Relaxed structures from a DFT study of interstitial O near the interface of orthorhombic HfO2(100) on amorphous SiO2

They can include metastable forms and reference structures, such as a clean host or a free molecule. Learned potentials proposed many of the starting structures, and made any amorphous part.

A periodic cell (Hf100O349Si74, charge +1, net moment 1 μB), relaxed in HSE06:
523
Lattice="11.312 11.2991 0 -11.2096 11.2991 0 0 0 25.829" pbc="T T T"
O -1.619 7.973 0.01
O -0.1 10.225 0.047
O -1.565 19.273 0.015
O -0.04 21.521 0.035
O -4.495 12.38 0.146
O 6.761 12.375 0.15
O 2.869 6.011 0.167
O -6.323 7.647 0.218
O 4.935 7.643 0.219
O 2.923 17.315 0.154
O 0.332 6.761 0.327
O -4.024 8.848 0.27
O 7.235 8.842 0.265
O -1.937 13.208 0.304
O 9.321 13.206 0.289
O 0.391 18.064 0.328
O -8.812 10.923 0.387
O 2.442 10.917 0.392
O -6.342 15.446 0.429
O 4.916 15.446 0.429
Hf -2.19 4.114 0.944
Hf 1.083 4.951 0.938
Hf -8.807 13.136 0.935
Hf 2.449 13.133 0.949
Hf -2.131 15.414 0.953
Hf 1.142 16.259 0.957
Hf -7.715 9.295 1.083
Hf 3.543 9.287 1.079
Hf -0.013 8.57 1.19
Hf 0.041 19.873 1.188
Hf 4.617 5.876 1.286
Hf -4.456 10.689 1.255
Hf 6.803 10.682 1.256
Hf 4.665 17.178 1.282
Hf -3.069 7.378 1.4
Hf -0.789 11.906 1.439
Hf 10.473 11.907 1.423
Hf -5.328 14.091 1.354
Hf 5.928 14.089 1.353
Hf -3.016 18.679 1.401
O -0.4 3.7 1.841
O -2.507 10.707 1.759
O 8.755 10.705 1.75
O -6.987 12.901 1.784
O 4.27 12.903 1.794
O -4.712 6.188 1.88
O 1.849 8.43 1.899
O -0.343 15.002 1.857
O -4.658 17.487 1.883
O 1.903 19.729 1.898
O 0.94 1.093 2.444
O 2.012 3.397 2.421
O -5.944 10.055 2.4
O 5.311 10.057 2.401
O -3.538 14.622 2.425
O 7.718 14.622 2.417
O 2.063 14.687 2.441
O 0.989 12.39 2.464
O -2.408 5.59 2.571
O -7.109 7.877 2.641
O -1.377 7.903 2.554
O 4.149 7.881 2.641
O -2.356 16.889 2.579
O -1.324 19.202 2.555
O 3.222 5.57 2.666
O -0.269 10.188 2.68
O -4.745 12.314 2.72
O 6.514 12.313 2.719
O 3.26 16.863 2.652
O -0.217 21.489 2.667
O 0.722 6.119 2.947
O 0.771 17.418 2.949
O -3.781 8.633 2.993
O 7.476 8.64 2.986
O -8.244 10.679 3.02
O 3.013 10.683 3.038
O -5.914 15.288 3.038
O 5.342 15.289 3.038
O -1.495 1.621 3.105
O -1.441 12.92 3.122
Hf 0.258 2.837 3.595
Hf -4.232 5.092 3.635
Hf 2.412 7.296 3.605
Hf -6.619 11.811 3.592
Hf 4.643 11.81 3.597
Hf 0.312 14.132 3.612
Hf -4.18 16.393 3.638
Hf 2.465 18.593 3.603
Hf -2.026 9.655 3.707
Hf 9.236 9.658 3.701
Hf 3.418 4.054 4.004
Hf -0.996 6.275 4.005
Hf -5.629 8.554 3.954
Hf 5.63 8.556 3.956
Hf -10.002 10.832 3.966
Hf 1.257 10.832 3.984
Hf -3.29 13.103 4.014
Hf 7.971 13.105 4.007
Hf 3.47 15.351 4.005
Hf -0.947 17.575 4.011
O -0.962 4.22 4.515
O -5.458 6.497 4.481
O 5.805 6.5 4.484
O 1.247 8.75 4.509
O -3.194 11.055 4.532
O 8.068 11.055 4.527
O -7.733 13.261 4.454
O 3.532 13.258 4.472
O -0.906 15.518 4.531
O 1.301 20.046 4.504
O 0.508 1.283 5.01
O -1.73 8.072 5.046
O -6.217 10.314 5.011
O 5.044 10.315 5.017
O 0.559 12.583 5.045
O 7.324 14.853 5.049
O -1.68 19.371 5.045
O 2.737 5.803 5.114
O -3.933 14.853 5.057
O 2.789 17.098 5.109
O 1.664 3.538 5.201
O -2.829 5.804 5.196
O -7.335 8.045 5.237
O 3.926 8.049 5.24
O 1.721 14.831 5.217
O -2.775 17.101 5.201
O -0.538 21.635 5.242
O -0.593 10.337 5.261
O -5.061 12.594 5.296
O 6.206 12.591 5.301
O 0.164 6.51 5.724
O -4.34 8.793 5.681
O 6.919 8.789 5.679
O -8.811 11.043 5.709
O 2.445 11.044 5.732
O 9.177 13.319 5.749
O -6.557 15.548 5.715
O 4.704 15.545 5.719
O 0.218 17.804 5.728
O -2.086 13.312 5.767
Hf -8.935 13.092 6.244
Hf 0.117 19.893 6.247
Hf -2.193 4.067 6.269
Hf 4.554 6.318 6.258
Hf 0.068 8.594 6.256
Hf 6.823 10.847 6.258
Hf -4.442 10.85 6.257
Hf 2.347 13.088 6.268
Hf -2.142 15.366 6.276
Hf 4.605 17.612 6.253
Hf 1.353 5.113 6.639
Hf -3.177 7.394 6.572
Hf -7.637 9.631 6.585
Hf 3.632 9.633 6.598
Hf -0.886 11.922 6.612
Hf 10.365 11.922 6.591
Hf -5.37 14.171 6.635
Hf 5.886 14.162 6.643
Hf 1.407 16.408 6.641
Hf -3.129 18.691 6.578
O -4.867 6.209 7.107
O 1.909 8.514 7.128
O -4.813 17.49 7.11
O 1.956 19.81 7.127
O -0.368 3.96 7.16
O -2.63 10.791 7.176
O 8.636 10.781 7.159
O -7.108 13.039 7.159
O 4.165 13.028 7.179
O -0.318 15.243 7.179
O 0.819 1.132 7.576
O -1.411 7.94 7.631
O -5.882 10.199 7.63
O 5.388 10.201 7.637
O 0.886 12.436 7.637
O -1.352 19.221 7.628
O 3.141 5.637 7.679
O -3.599 14.713 7.708
O 7.657 14.725 7.7
O 3.192 16.936 7.678
O -2.516 5.663 7.807
O -7.007 7.938 7.835
O 4.261 7.938 7.836
O -0.268 10.177 7.819
O -2.466 16.952 7.818
O -0.218 21.466 7.795
O 1.977 3.376 7.896
O -4.722 12.45 7.921
O 6.551 12.45 7.937
O 2.033 14.679 7.91
O 0.763 6.246 8.334
O -3.77 8.52 8.329
O 7.497 8.522 8.321
O -8.208 10.775 8.347
O 0.815 17.523 8.345
O -1.528 1.736 8.412
O 3.059 10.765 8.372
O -1.471 13.012 8.442
O -5.97 15.226 8.412
O 5.294 15.242 8.409
Hf 2.494 7.401 8.85
Hf 0.176 2.866 8.915
Hf -4.335 5.188 8.878
Hf -2.091 9.703 8.867
Hf 9.185 9.692 8.85
Hf 4.782 11.923 8.923
Hf -6.527 11.958 8.871
Hf 0.237 14.177 8.926
Hf -4.288 16.478 8.886
Hf 2.537 18.694 8.856
Hf -10.054 10.777 9.129
Hf 1.217 10.791 9.146
Hf -1.095 6.39 9.154
Hf -5.593 8.643 9.246
Hf -1.044 17.683 9.165
Hf 3.403 4.022 9.31
Hf 5.681 8.663 9.268
Hf -3.319 13.187 9.315
Hf 7.949 13.212 9.324
Hf 3.473 15.333 9.313
O 1.214 8.754 9.644
O 1.255 20.025 9.646
O -5.582 6.572 9.67
O 5.684 6.568 9.671
O -0.987 4.328 9.805
O -0.936 15.607 9.823
O 8.228 11.21 9.931
O -7.725 13.244 9.934
O 3.563 13.249 9.926
O -3.136 11.173 9.955
O 0.613 1.212 10.087
O 2.722 5.811 10.23
O -1.705 8.134 10.212
O -6.167 10.432 10.204
O 5.137 10.421 10.231
O 0.597 12.518 10.199
O 2.777 17.113 10.24
O -1.654 19.422 10.21
O -0.554 21.63 10.326
O -2.882 5.946 10.367
O -0.617 10.348 10.353
O -3.916 14.965 10.394
O 7.325 14.998 10.387
O -2.829 17.224 10.378
O -7.39 8.16 10.513
O 3.867 8.159 10.5
O -5.12 12.76 10.536
O 1.594 3.53 10.586
O 6.199 12.745 10.587
O 1.664 14.824 10.597
O -4.299 8.944 10.945
O 6.971 8.911 10.941
O 0.008 6.545 10.988
O -6.576 15.58 11.019
O 4.68 15.578 11.037
O 0.043 17.823 11.002
O -2.157 2.197 11.132
O -9.013 10.809 11.101
O 2.277 10.857 11.112
O -2.092 13.445 11.142
Hf 4.45 6.374 11.402
Hf 0.118 8.623 11.402
Hf 4.502 17.677 11.42
Hf 0.153 19.924 11.41
Hf -2.248 4.257 11.469
Hf -4.705 10.933 11.497
Hf -9.053 12.851 11.473
Hf 2.305 12.886 11.496
Hf -2.192 15.54 11.483
Hf 6.721 10.924 11.628
Hf 10.007 11.708 11.648
Hf -0.959 11.852 11.652
Hf 1.238 5.253 11.822
Hf -3.059 7.525 11.807
Hf 1.3 16.561 11.836
Hf -3.01 18.818 11.814
O -4.891 6.354 12.133
Hf -5.325 14.35 12.071
Hf 5.965 14.345 12.085
O -4.848 17.612 12.136
O 1.813 8.232 12.263
Hf -7.963 9.447 12.29
Hf 3.364 9.459 12.261
O 1.842 19.485 12.278
O -0.437 3.982 12.481
O 8.448 11.029 12.549
O -0.364 15.24 12.494
O 0.289 1.479 12.589
O -2.783 11.118 12.596
O 0.516 12.798 12.698
O 3.019 5.787 12.794
O 3.066 17.119 12.811
O -1.395 8.173 12.852
O -0.319 10.3 12.916
O -7.724 12.334 12.901
O 3.595 12.389 12.922
O -1.352 19.45 12.858
O -0.251 21.575 12.895
O -2.486 5.803 12.95
O -6.123 10.354 13.004
O 5.17 10.379 13.038
O -5.107 12.521 13.025
O -2.441 17.065 12.953
O -6.649 7.725 13.142
O 4.615 7.721 13.115
O 6.188 12.569 13.104
O 1.905 3.275 13.22
O -3.753 15.076 13.193
O 7.532 15.106 13.188
O 2.017 14.654 13.254
Si 0.292 2.872 13.384
Si -5.165 7.223 13.547
Si 6.086 7.187 13.543
O 7.274 8.224 13.517
O -3.979 8.268 13.505
O -2.377 12.017 13.454
Si 0.425 14.222 13.454
O -6.656 14.702 13.557
O 4.66 14.767 13.587
O 0.818 5.841 13.741
Si -6.423 11.812 13.716
Si 4.882 11.833 13.753
O 0.869 17.114 13.767
Si -0.909 9.231 14.003
Si -0.909 20.554 13.989
Si -3.441 5.153 14.115
O 2.746 9.851 14.129
Si -3.406 16.425 14.117
O -8.564 9.86 14.152
Si 3.17 3.49 14.346
Si 2.296 6.103 14.285
Si 2.342 17.429 14.305
Si 3.284 14.854 14.38
O -4.772 6.009 14.587
O -4.746 17.269 14.587
O -0.248 2.696 14.842
O 0.366 8.684 14.79
O 0.358 20.008 14.808
O -0.153 14.014 14.892
O 2.898 4.864 15.138
O 2.591 7.42 15.144
Si 1.938 8.905 15.138
O -2.041 9.586 15.101
O 9.168 9.591 15.092
O 2.998 16.225 15.17
O 2.592 18.748 15.17
Si 1.925 20.227 15.165
O -6.427 11.981 15.338
O 4.832 11.991 15.376
O -8.354 13.62 15.422
O 2.94 13.677 15.44
O -2.516 16.275 15.45
O -2.562 4.987 15.453
O -10.84 11.603 15.946
O 0.466 11.608 15.976
Si -0.225 1.779 16.169
Si -0.157 13.07 16.205
Si -7.109 13.115 16.317
Si 4.168 13.141 16.342
O -1.75 7.348 16.418
O -1.724 18.647 16.412
O -6.183 14.451 16.48
O 5.11 14.467 16.512
Si -2.034 8.935 16.607
O -1.716 12.867 16.578
O 9.534 12.894 16.566
Si -2.034 20.234 16.59
Si -1.861 5.765 16.701
O 1.859 9.515 16.651
Si -1.822 17.064 16.696
O 1.845 20.833 16.682
O -0.467 5.013 17.032
O -0.431 16.309 17.041
Si 0.631 10.453 17.126
Si 0.604 21.772 17.124
O -3.747 14.383 17.236
O 0.571 2.638 17.28
O 0.609 13.924 17.338
O 7.535 14.39 17.302
O 7.75 9.137 17.385
O -3.453 9.155 17.406
O -0.778 9.652 17.357
O -0.801 20.969 17.36
Si -5.201 14.887 17.689
Si 6.079 14.9 17.731
O -7.529 12.673 17.822
O 3.734 12.704 17.843
Si -2.561 13.477 17.809
Si 8.731 13.476 17.834
Si -0.194 3.809 18.094
O -2.644 5.57 18.082
Si -0.175 15.109 18.114
O -5.147 16.457 18.1
O 6.134 16.474 18.13
O -2.615 16.87 18.07
O 0.984 11.247 18.491
O -10.406 11.317 18.474
O -3.222 12.276 18.646
O -1.541 3.094 18.677
O 8.116 12.245 18.657
O -1.539 14.403 18.666
Si -4.176 8.915 18.87
Si 7.043 8.905 18.855
Si -3.932 5.815 18.986
O -5.671 14.054 18.986
O 5.597 14.068 19.024
Si -3.911 17.104 18.965
O -5.791 9.048 19.149
O 5.432 9.056 19.151
O 0.688 4.318 19.316
O -3.934 7.386 19.274
O 7.268 7.372 19.256
Si -6.968 13.149 19.291
Si 4.296 13.162 19.314
O 0.696 15.609 19.346
O 1.262 6.893 19.672
O 1.325 18.173 19.663
O 7.77 9.928 19.871
O -3.47 9.954 19.886
Si 0.34 10.926 19.938
O -1.202 11.287 19.927
Si -2.78 11.407 19.929
Si 0.38 22.217 19.948
Si 8.471 11.372 19.961
O 0.619 20.642 20.013
O 0.506 9.347 20.097
O 10.041 11.216 20.104
O -6.504 11.849 20.101
O 4.754 11.855 20.115
O -7.929 13.965 20.328
O -3.806 5.071 20.406
Si 1.169 5.426 20.351
O -8.172 8.692 20.375
O 3.056 8.728 20.383
O 3.337 13.971 20.357
O -3.768 16.361 20.383
Si 1.202 16.72 20.364
Si 1.603 19.509 20.534
Si 1.529 8.22 20.561
Si -6.569 8.775 20.569
Si 4.663 8.787 20.575
O 2.643 5.102 20.89
O 2.668 16.391 20.917
O -10.189 11.727 21.111
O 1.01 11.757 21.13
O -3.175 12.21 21.248
O 7.991 12.19 21.24
O -6.13 15.625 21.185
O 5.121 15.663 21.197
O -6.058 7.434 21.322
O 5.162 7.438 21.322
Si 3.562 3.893 21.385
Si 3.612 15.202 21.409
O 0.195 5.498 21.647
O -6.203 9.915 21.663
O 5.044 9.919 21.674
Si -6.514 11.485 21.68
Si 4.722 11.487 21.694
Si -4.634 15.916 21.666
Si 6.624 15.924 21.679
O 0.223 16.819 21.653
O 1.077 7.913 22.088
O 1.11 19.237 22.059
O -3.971 14.572 22.243
O 7.263 14.566 22.247
O 3.293 11.744 22.339
O -7.927 11.759 22.352
Si -3.948 12.977 22.399
Si 7.267 12.972 22.409
Si -9.504 11.953 22.537
Si 1.725 11.967 22.544
O -5.435 12.363 22.497
O 5.773 12.376 22.536
O -4.77 5.773 22.821
Si 0.452 6.597 22.813
O -4.73 17.072 22.799
Si 0.497 17.926 22.807
Si -5.797 7.026 22.868
Si 5.447 7.021 22.862
O 3.353 3.658 22.981
O 3.415 14.958 23.005
O 1.383 2.122 23.135
O 1.429 13.437 23.15
O 4.076 6.688 23.634
O -10.003 10.873 23.648
O 4.134 18.004 23.628
O -0.91 6.749 23.661
O -5.09 8.224 23.725
O 6.159 8.216 23.721
O 1.23 10.886 23.657
O -0.857 18.064 23.669
O -3.115 12.713 23.767
O 8.124 12.704 23.761
O 1.662 17.529 23.836
O 1.606 6.197 23.854
Si 2.505 2.843 24.098
Si 2.558 14.144 24.116
Si 2.815 6.946 24.646
Si 2.872 18.26 24.64
O -7.897 13.044 24.941
O 3.357 13.035 24.952
Si -1.121 6.428 25.249
O 2.646 8.47 25.153
Si -5.393 8.681 25.224
Si 5.864 8.674 25.221
Si -10.109 11.063 25.23
Si 1.142 11.066 25.24
O 2.703 19.781 25.154
Si -3.301 13.224 25.258
Si 7.951 13.218 25.253
Si -1.063 17.729 25.255
O 1.867 3.571 25.462
O -0.632 4.781 25.503
O 1.925 14.871 25.484
O -0.572 16.083 25.513
O -6.062 10.102 25.618
O 5.195 10.096 25.618
O -3.793 14.719 25.622
O 7.46 14.714 25.616
O 0.587 1.227 25.75
O -2.665 5.886 25.803
O 0.634 12.529 25.769
O -2.606 17.185 25.808
